## rhombohedral Zr₃NbCo₈ in R3m, rhombohedral
r2SCAN results
ρλ along the worst axis: 23.5 ×10⁻¹⁶ Ω m²
degree of spin polarization of the current: 20 %

## tetragonal Fe₅Zn₄ in I4/mmm, tetragonal
r2SCAN results
EFG tensor eigenvalue V_zz for Zn: -2.18 ×10²¹ V/m²
EFG asymmetry parameter η at the Zn site: 0.68
magnitude of e²qQ/h at the Zn site: 6.44 MHz
highest Zn NQR frequency: 1.80 MHz